Calculated properties

PET-MAD-S 1.6 (machine-learned potential) predicts that InGa2Sb3 (space group Imm2) (+1% biaxial strain in the (001) plane) has an energy relative to the unstrained cell of 1.314 meV/atom and a mean in-plane stress, positive in tension of 0.673 GPa.